First-principles data

YTi3Bi4 in Fmmm, no. 69 by r²SCAN => bulk modulus B_0 77 GPa
Ca2MgSb2 in Cmc2_1, no. 36 by r²SCAN+rVV10 => bulk modulus B_0 36 GPa
Ca8Rh3Au2 in Cmmm, no. 65 by r²SCAN => bulk modulus B_0 44 GPa
Fe5Ir4 in I4/mmm, no. 139 by r²SCAN => bulk modulus B_0 230 GPa